Q: What does HSE06 hybrid DFT give for Hf4SiC2S (P-6m2)?
A: The density of states within about 0.2 eV of the Fermi level is 0.284 states/eV per atom.

Task: estimate the N12-SX result for Ag2YMg (Fm-3m, No. 225).
Answer: density of states within about 0.2 eV of the Fermi level 0.548 states/eV per atom and mean Fermi velocity 6.794 10⁵ m/s

Task: estimate the DFT (PBEsol) result for dihafnium sulfide (P6_3/mmc, No. 194) (+1.5% biaxial strain in the (0001) plane).
Answer: density of states within about 0.2 eV of the Fermi level 0.385 states/eV per atom, energy relative to the unstrained cell 5.697 meV/atom and mean in-plane stress, positive in tension 3.359 GPa

Task: estimate the vdW-DF3-opt1 result for Si4GeSn3 (Pmm2, No. 25) (+1.6% biaxial strain in the (010) plane).
Answer: density of states within about 0.2 eV of the Fermi level 0.052 states/eV per atom

Task: estimate the HSE06 hybrid DFT result for AlAg5 (P4/mmm, No. 123) (at 6 GPa).
Answer: density of states within about 0.2 eV of the Fermi level 0.238 states/eV per atom

Task: estimate the DFT (PBEsol) result for In5PAs2Sb2 (C2/m) (+4.5% shear strain between [001] and [010]).
Answer: density of states within about 0.2 eV of the Fermi level 0.489 states/eV per atom, energy relative to the unstrained cell 4.664 meV/atom and shear stress 1.349 GPa

Q: What does vdW-DF-cx give for Rh2CuTi3 (P4/mmm, No. 123)?
A: The density of states within about 0.2 eV of the Fermi level is 1.121 states/eV per atom.

Task: estimate the r2SCAN meta-GGA result for Y4N3 (I4/mmm, No. 139).
Answer: density of states within about 0.2 eV of the Fermi level 0.306 states/eV per atom

Q: What does DFT (PBEsol) give for CuTi2B2 (Cmmm, No. 65)?
A: The density of states within about 0.2 eV of the Fermi level is 0.405 states/eV per atom, the shear modulus (Hill average) is 150.9 GPa, the Young's modulus (Hill average) is 361.6 GPa, the Drude plasma energy (mean over directions) is 3.849 eV, the resistivity times mean free path, ρλ (mean over directions) is 13.82 10⁻¹⁶ Ω m² and the Poisson's ratio (Hill average) is 0.198.

Q: What does PBEsol+SOC give for niobium monosulfide (P-6m2, No. 187)?
A: The density of states within about 0.2 eV of the Fermi level is 0.596 states/eV per atom and the mean Fermi velocity is 5.842 10⁵ m/s.

Task: estimate the DFT-LDA result for Sn5Si2C (P3m1).
Answer: density of states within about 0.2 eV of the Fermi level 0.244 states/eV per atom

Task: estimate the DFT (PBEsol) result for Ir4YCa (F-43m, No. 216).
Answer: density of states within about 0.2 eV of the Fermi level 0.900 states/eV per atom, shear modulus (Hill average) 81.09 GPa, Young's modulus (Hill average) 214.6 GPa, elastic constant C11 286.2 GPa, elastic constant C12 160.5 GPa and elastic constant C44 96.17 GPa

Q: What does r2SCAN meta-GGA give for AlGa3Ca (I4mm, No. 107)?
A: The density of states within about 0.2 eV of the Fermi level is 0.175 states/eV per atom, the Drude plasma energy (mean over directions) is 4.745 eV, the Drude plasma energy (in the basal plane) is 5.481 eV, the Drude plasma energy (along c) is 2.730 eV, the resistivity times mean free path, ρλ (mean over directions) is 23.46 10⁻¹⁶ Ω m² and the resistivity times mean free path, ρλ (in the basal plane) is 18.07 10⁻¹⁶ Ω m².

Q: What does HISS give for Tl3CuSb2Te2 (P-4m2, No. 115)?
A: The density of states within about 0.2 eV of the Fermi level is 0.024 states/eV per atom.

Task: estimate the r2SCAN meta-GGA result for InMoHf2 (P4/mmm, No. 123) (at 2 GPa).
Answer: density of states within about 0.2 eV of the Fermi level 0.502 states/eV per atom and mean Fermi velocity 4.493 10⁵ m/s

Q: What does r2SCAN meta-GGA give for Ta2Sn (I4/mmm)?
A: The density of states within about 0.2 eV of the Fermi level is 0.384 states/eV per atom and the mean Fermi velocity is 5.512 10⁵ m/s.